| Formula | Case | Theory | Remark | log10 k_des (k_des in s⁻¹) for the gaseous product at 250 °C | log10 of the reaction probability per impingement at T = 250 °C |
|---|---|---|---|---|---|
| amorphous SiO2 film surface with an areal OH density of 4.1/nm² | reaction Ru(chd)(CO)3 → Ru(chd)(CO)2* + CO (Ru(chd)(CO)3 = tricarbonyl(1,3-cyclohexadiene)ruthenium) at a full inhibitor layer of acetic acid (bound by AcOH + OH* → C2H3O2* + H2O; 3.4 per nm²), less one molecule per cell,, 1.45 nm² slab cell, gas phase at 10 Pa | transition-state theory on r2SCAN+rVV10 | not checked against measurements; one patch of a glass that a learned potential made; the slab has a lower form; with estimated vibrations | 12.2 | -13.8 |
| amorphous Al2O3 with 7.2 OH per nm², carrying the product of MoCl5 → MoCl4* + Cl* (with one of the surface's O pulled off it and onto the Mo in the product's settled form, so that the unit has no bond to the surface) | reaction MoOCl4* + H2 → MoHOCl3* + HCl, 1.11 nm² slab cell, gas phase at 10 Pa | transition-state theory on r2SCAN+rVV10 | not checked against measurements; one patch of a glass that a learned potential made; the precursor's own reaction is doubtful; the slab has a lower form | 10.9 | -12.7 |